Simulation summary

double perovskite WMnCa2O6
functional: HSE06
integrated molar absorption coefficient of the strongest IR line at the HSE06 level: 1190 km/mol per formula unit
total IR intensity per unit volume (HSE06): 91.48 km/mol per Å³
strongest IR line intensity normalized to the sum of all IR intensities, calculated with HSE06: 11 %
maximum phonon frequency ω_max at Γ (HSE06, no NAC): 824 1/cm

monoclinic CoCu2SiO5 (C2/m, #12)
functional: HSE06
integrated molar absorption coefficient of the strongest IR line at the HSE06 level: 891 km/mol per formula unit
total IR intensity per unit volume (HSE06): 50.60 km/mol per Å³
strongest IR line intensity normalized to the sum of all IR intensities, calculated with HSE06: 17 %
maximum phonon frequency ω_max at Γ (HSE06, no NAC): 968 1/cm

Cu2ZnSnTe3Se (P1)
functional: HSE06
integrated molar absorption coefficient of the strongest IR line at the HSE06 level: 179 km/mol per formula unit
total IR intensity per unit volume (HSE06): 3.76 km/mol per Å³
strongest IR line intensity normalized to the sum of all IR intensities, calculated with HSE06: 22 %
maximum phonon frequency ω_max at Γ (HSE06, no NAC): 211 1/cm